Formula & Symmetry & Functional & Result & lab value \\
\hline
orthorhombic BaSr₂IrO₅ & Immm & r²SCAN shifted to the HSE06 gap & refractive index in the long-wavelength limit 3.24; ion-clamped dielectric constant 10.5; birefringence in the long-wavelength limit 2.605; optical anisotropy Δn (589 nm) 1.952; threshold energy for direct absorption of 1 per micrometer 1.42 eV; computed absorption onset energy minus bandgap 0.08 eV & - \\
orthorhombic samarium oxide fluoride & Pnma & r²SCAN shifted to the HSE06 gap & refractive index in the long-wavelength limit 1.85; ion-clamped dielectric constant 3.43; real refractive index (589 nm) 1.87; birefringence in the long-wavelength limit 0.007; optical anisotropy Δn (589 nm) 0.007; Vd 57 & SmOF (phase not stated): refractive index = 1.82 (at 589 nm) \\
monoclinic ordered CsNa₀.₅Li₁.₅Sb & Pm & r²SCAN+rVV10 shifted to the HSE06 gap & refractive index in the long-wavelength limit 2.50; ion-clamped dielectric constant 6.25; real refractive index (589 nm) 3.13; birefringence in the long-wavelength limit 0.061; optical anisotropy Δn (589 nm) 0.452; threshold energy for direct absorption of 1 per micrometer 1.79 eV & - \\
rhombohedral Cs₄BeBi₂ & R3̄m & r²SCAN+rVV10 shifted to the HSE06 gap & refractive index in the long-wavelength limit 2.38; ion-clamped dielectric constant 5.68; real refractive index (589 nm) 3.21; birefringence in the long-wavelength limit 0.338; optical anisotropy Δn (589 nm) 0.941; threshold energy for direct absorption of 1 per micrometer 1.91 eV & - \\
trigonal CsKIrF₆ & P312 & r²SCAN shifted to the HSE06 gap & refractive index in the long-wavelength limit 1.46; ion-clamped dielectric constant 2.12; real refractive index (589 nm) 1.47; birefringence in the long-wavelength limit 0.012; optical anisotropy Δn (589 nm) 0.019; threshold energy for direct absorption of 1 per micrometer 5.29 eV & - \\
monoclinic MgCrP₄O₁₂ & C2/c & r²SCAN+U shifted to the HSE06 gap & refractive index in the long-wavelength limit 1.58; ion-clamped dielectric constant 2.51; real refractive index (589 nm) 1.59; birefringence in the long-wavelength limit 0.033; optical anisotropy Δn (589 nm) 0.035; Vd 77 & - \\
orthorhombic BaSr₂PbCl₈ & Pmmm & r²SCAN+rVV10 shifted to the HSE06 gap & refractive index in the long-wavelength limit 1.81; ion-clamped dielectric constant 3.28; real refractive index (589 nm) 1.85; birefringence in the long-wavelength limit 0.007; optical anisotropy Δn (589 nm) 0.008; Vd 33 & - \\
monoclinic FrK₅Cl₆ & C2/m & r²SCAN+rVV10 shifted to the HSE06 gap & refractive index in the long-wavelength limit 1.56; ion-clamped dielectric constant 2.44; real refractive index (589 nm) 1.58; birefringence in the long-wavelength limit 0.001; optical anisotropy Δn (589 nm) 0.001; Vd 50 & - \\
orthorhombic KEuI₃ & Cmcm & r²SCAN+rVV10 shifted to the HSE06 gap & refractive index in the long-wavelength limit 1.82; ion-clamped dielectric constant 3.32; real refractive index (589 nm) 1.87; birefringence in the long-wavelength limit 0.027; optical anisotropy Δn (589 nm) 0.041; Vd 23 & - \\
monoclinic Ni₂(TeO₃)Cl₂ & P2₁/m & r²SCAN+U+rVV10 shifted to the HSE06 gap & refractive index in the long-wavelength limit 2.02; ion-clamped dielectric constant 4.07; real refractive index (589 nm) 2.08; birefringence in the long-wavelength limit 0.142; optical anisotropy Δn (589 nm) 0.164; Vd 25 & - \\
MgMn2S4 & P2/m & r²SCAN shifted to the HSE06 gap & refractive index in the long-wavelength limit 3.20; ion-clamped dielectric constant 10.2; real refractive index (589 nm) 3.51; birefringence in the long-wavelength limit 0.484; optical anisotropy Δn (589 nm) 0.955; threshold energy for direct absorption of 1 per micrometer 1.48 eV & - \\
triclinic MgFeV(P₂O₇)₂ & P1 & r²SCAN+U shifted to the HSE06 gap & refractive index in the long-wavelength limit 1.70; ion-clamped dielectric constant 2.89; real refractive index (589 nm) 1.73; birefringence in the long-wavelength limit 0.069; optical anisotropy Δn (589 nm) 0.077; Vd 30 & - \\
monoclinic CoMo₂Sb₂O₁₀ & C2/c & r²SCAN+U shifted to the HSE06 gap & refractive index in the long-wavelength limit 2.29; ion-clamped dielectric constant 5.23; real refractive index (589 nm) 2.40; birefringence in the long-wavelength limit 0.202; optical anisotropy Δn (589 nm) 0.247; Vd 14 & - \\
orthorhombic CsSbTeO₆ & Imma & r²SCAN shifted to the HSE06 gap & refractive index in the long-wavelength limit 1.86; ion-clamped dielectric constant 3.45; real refractive index (589 nm) 1.89; birefringence in the long-wavelength limit 0.015; optical anisotropy Δn (589 nm) 0.015; Vd 29 & - \\
monoclinic C₇H₈KNO₃ & P2₁/c & r²SCAN+rVV10 shifted to the HSE06 gap & refractive index in the long-wavelength limit 1.72; ion-clamped dielectric constant 2.97; real refractive index (589 nm) 1.77; birefringence in the long-wavelength limit 0.175; optical anisotropy Δn (589 nm) 0.198; Vd 21 & - \\
monoclinic K₃SmAs₂S₈ & C2/c & r²SCAN+rVV10 shifted to the HSE06 gap & refractive index in the long-wavelength limit 2.11; ion-clamped dielectric constant 4.47; real refractive index (589 nm) 2.21; birefringence in the long-wavelength limit 0.099; optical anisotropy Δn (589 nm) 0.131; Vd 15 & - \\
monoclinic K₃NdHo₂S₆ & C2/m & r²SCAN+rVV10 shifted to the HSE06 gap & refractive index in the long-wavelength limit 2.16; ion-clamped dielectric constant 4.67; real refractive index (589 nm) 2.26; birefringence in the long-wavelength limit 0.108; optical anisotropy Δn (589 nm) 0.136; Vd 15 & - \\
trigonal K₂UBr₆ & P3̄1m & r²SCAN+rVV10 shifted to the HSE06 gap & refractive index in the long-wavelength limit 1.68; ion-clamped dielectric constant 2.81; real refractive index (589 nm) 1.70; birefringence in the long-wavelength limit 0.016; optical anisotropy Δn (589 nm) 0.017; Vd 34 & - \\
Cs2LiCaCl5 & Cmc21 & r²SCAN+rVV10 shifted to the HSE06 gap & refractive index in the long-wavelength limit 1.62; ion-clamped dielectric constant 2.62; real refractive index (589 nm) 1.64; birefringence in the long-wavelength limit 0.013; optical anisotropy Δn (589 nm) 0.014; Vd 50 & - \\
triclinic VS₂I₂ & P1̄ & r²SCAN+rVV10 shifted to the HSE06 gap & refractive index in the long-wavelength limit 2.64; ion-clamped dielectric constant 6.98; real refractive index (589 nm) 3.07; birefringence in the long-wavelength limit 0.359; optical anisotropy Δn (589 nm) 0.729; threshold energy for direct absorption of 1 per micrometer 2.21 eV & - \\
monoclinic C₁₀H₈AgN₃O₂ & P2/c & r²SCAN+rVV10 shifted to the HSE06 gap & refractive index in the long-wavelength limit 1.85; ion-clamped dielectric constant 3.42; real refractive index (589 nm) 1.91; birefringence in the long-wavelength limit 0.276; optical anisotropy Δn (589 nm) 0.318; threshold energy for direct absorption of 1 per micrometer 3.25 eV & - \\
monoclinic SrZnPuO₅ & C2/c & r²SCAN shifted to the HSE06 gap & refractive index in the long-wavelength limit 2.10; ion-clamped dielectric constant 4.43; real refractive index (589 nm) 2.25; birefringence in the long-wavelength limit 0.067; optical anisotropy Δn (589 nm) 0.242; threshold energy for direct absorption of 1 per micrometer 2.51 eV & - \\
orthorhombic In₄AtBr₃ & Cmmm & r²SCAN+rVV10 shifted to the HSE06 gap & refractive index in the long-wavelength limit 2.64; ion-clamped dielectric constant 6.99; real refractive index (589 nm) 3.01; birefringence in the long-wavelength limit 0.017; optical anisotropy Δn (589 nm) 0.036; threshold energy for direct absorption of 1 per micrometer 1.44 eV & - \\
orthorhombic CaAg₂SnSe₄ & I222 & r²SCAN+rVV10 shifted to the HSE06 gap & refractive index in the long-wavelength limit 2.72; ion-clamped dielectric constant 7.38; real refractive index (589 nm) 3.17; birefringence in the long-wavelength limit 0.246; optical anisotropy Δn (589 nm) 0.665; threshold energy for direct absorption of 1 per micrometer 1.94 eV & - \\
tetragonal Ag₃Ga₃SiSe₈ & P4̄ & r²SCAN+rVV10 shifted to the HSE06 gap & refractive index in the long-wavelength limit 2.61; ion-clamped dielectric constant 6.82; real refractive index (589 nm) 2.91; birefringence in the long-wavelength limit 0.063; optical anisotropy Δn (589 nm) 0.001; threshold energy for direct absorption of 1 per micrometer 2.23 eV & - \\
RbTiVS4 & Cm & r²SCAN shifted to the HSE06 gap & refractive index in the long-wavelength limit 3.11; ion-clamped dielectric constant 9.67; real refractive index (589 nm) 2.15; birefringence in the long-wavelength limit 1.222; optical anisotropy Δn (589 nm) 0.561; threshold energy for direct absorption of 1 per micrometer 1.14 eV & - \\
triclinic Ni₃Mn₂Nb(PO₄)₆ & P1 & r²SCAN+U shifted to the HSE06 gap & refractive index in the long-wavelength limit 2.82; ion-clamped dielectric constant 7.96; real refractive index (589 nm) 1.29; birefringence in the long-wavelength limit 1.081; optical anisotropy Δn (589 nm) 0.615; threshold energy for direct absorption of 1 per micrometer 0.79 eV & - \\
monoclinic Na₂LiGaF₆ & P2₁/c & r²SCAN shifted to the HSE06 gap & refractive index in the long-wavelength limit 1.39; ion-clamped dielectric constant 1.94; real refractive index (589 nm) 1.40; birefringence in the long-wavelength limit 0.001; optical anisotropy Δn (589 nm) 0.001; Vd 110 & - \\
monoclinic NaGeWO₅ & C2/c & r²SCAN+U shifted to the HSE06 gap & refractive index in the long-wavelength limit 2.14; ion-clamped dielectric constant 4.58; real refractive index (589 nm) 1.97; birefringence in the long-wavelength limit 0.401; optical anisotropy Δn (589 nm) 0.654; threshold energy for direct absorption of 1 per micrometer 1.44 eV & - \\
SrLaAgTeS2 & Cmcm & r²SCAN+rVV10 shifted to the HSE06 gap & refractive index in the long-wavelength limit 2.48; ion-clamped dielectric constant 6.16; real refractive index (589 nm) 2.69; birefringence in the long-wavelength limit 0.042; optical anisotropy Δn (589 nm) 0.061; threshold energy for direct absorption of 1 per micrometer 2.86 eV & - \\
monoclinic K₂Sb₂(SO₄)F₆ & P2₁/c & r²SCAN shifted to the HSE06 gap & refractive index in the long-wavelength limit 1.61; ion-clamped dielectric constant 2.61; real refractive index (589 nm) 1.64; birefringence in the long-wavelength limit 0.071; optical anisotropy Δn (589 nm) 0.081; Vd 42 & - \\
tetragonal Nb₄Co₅Bi₅ & I4̄ & r²SCAN shifted to the HSE06 gap & refractive index in the long-wavelength limit 4.48; ion-clamped dielectric constant 20.1; real refractive index (589 nm) 6.54; birefringence in the long-wavelength limit 0.028; optical anisotropy Δn (589 nm) 0.154; threshold energy for direct absorption of 1 per micrometer 1.72 eV & - \\